Simulation summary

When indium replacing silver (In_Ag) in AgMg4SrZn2 (R-3m, No. 166) (substitution level 1/4) is calculated with PBEsol, the substitutional energy is 0.28 eV.
When nitrogen replacing oxygen (N_O) (site 1 of 3) in calcium selenate (Cmce, No. 64) (substitution level 1/16) is calculated with PBEsol, the substitutional energy is 4.82 eV.
When As substituting for Sb (site 3 of 4) in In5Al2Sb7 (Imm2) (1 in 14) is calculated with r2SCAN, the substitutional energy is -0.25 eV.
We ran PET-OMAD-S (machine-learned potential) on tin replacing aluminum (Sn_Al) in AlPd2ScSr (I-4m2, No. 119) (substitution level 1/5) and found that its substitutional energy is -0.20 eV.
When rubidium replacing barium (Rb_Ba) in Ag2BaSn2 (I4/mmm, No. 139) (substitution level 1/5) is calculated with r²SCAN+SOC (remark: doubtful: it includes the strain energy of another functional's geometry), the substitutional energy is 1.90 eV.
When tin replacing gallium (Sn_Ga) in Cu2GaY4Zn (R-3m, No. 166) (substitution level 1/4) is calculated with HSE06, the substitutional energy is -0.38 eV.
We ran r2SCAN on chromium replacing iridium (Cr_Ir) in rutile iridium oxide (substitution level 1/8) and found that its substitutional energy is -3.84 eV.
When copper replacing silver (Cu_Ag) in AgAu5Ga2 (I4/mcm, No. 140) (substitution level 1/4) is calculated with r²SCAN+D3(BJ)-ATM, the substitutional energy is 0.10 eV.
When In substituting for B (next to 2 C) in B13C2 (R-3m) (1 in 26) is calculated with BEEF-vdW (remark: doubtful: it includes the strain energy of another functional's geometry), the substitutional energy is 3.11 eV.
When chlorine replacing arsenic (Cl_As) in indium arsenide (substitution level 1/16) is calculated with r²SCAN+rVV10 (remark: doubtful), the substitutional energy is 0.94 eV.
When antimony replacing zinc (Sb_Zn) in chalcopyrite zinc silicon phosphide (I-42d, No. 122) (substitution level 1/10) is calculated with PBEsol, the substitutional energy is 3.30 eV.
When cobalt replacing iron (Co_Fe) in AsFeK (P4/nmm, No. 129) (substitution level 1/8) is calculated with r2SCAN (remark: doubtful: it includes the strain energy of another functional's geometry), the substitutional energy is -0.77 eV.